r2SCAN gives RbCrUO6(NO3) (P21/c) a heat of formation of -2.0 eV per atom.
r²SCAN+rVV10 predicts that Ta3TeI7 (P63mc) has an average Bader volume of Ta of 16.0 Å3, an average Bader volume of Te of 34.4 Å3 and an average Bader volume of I of 38.6 Å3.
r2SCAN predicts that BaBiO(BO₃) (C2/m, monoclinic) has an incompressibility of 52 GPa.
r2SCAN predicts that ZrTaP (Pnma, orthorhombic) has an average Bader volume of Zr of 14.5 Å3, an average Bader volume of Ta of 17.1 Å3 and an average Bader volume of P of 19.3 Å3.
r2SCAN predicts that SnOF₂ (P2₁, monoclinic) has a mh* (4° from c) of 2.7 mₑ, a hole effective mass at 4 degrees from the direction perpendicular to the bc plane of 18 mₑ and an effective hole mass parallel to b of 29 mₑ.
r²SCAN+rVV10 gives CsCeMnSe₃ (Cmcm, orthorhombic) an electron effective mass of 7.80 mₑ.
r2SCAN predicts that LaZnGa2Al (I-4m2) has a volume of 20 Å3/atom.
r2SCAN predicts that Y₆BiAs₂S₃ (C2/m, monoclinic) has an average Bader charge of Y of 1.76 e, an average Bader charge of Bi of -1.69 e, an average Bader charge of As of -1.96 e and an average Bader charge of S of -1.65 e.